Calculated properties

| crystal | space group | system | functional | remark | result |
|---|---|---|---|---|---|
| Ir₂Co₄Pt | C2, #5 | - | PBEsol | doubtful: it relaxed to a cell whose proportions differ from the given one's by over 8% | mean density of states in a window of roughly ±0.4 eV centred on EF 1.366 states/eV per atom; near-EF spin polarization -12.93 %; maximum local spin moment 1.577 Bohr magnetons |
| Sr₂Ni₄SnAs₃ | P4̄m2, #115 | Bi(Sn) center, 1 in 4 | HSE06 | - | mean density of states in a window of roughly ±0.4 eV centred on EF 0.428 states/eV per atom |